DFT-LDA predicts that Cr substituting for vanadium in Si4 Ti1 V1 [P2_1/m] (1/4 substitution) has a density of states within about 0.4 eV of the Fermi level of 0.480 states/eV per atom.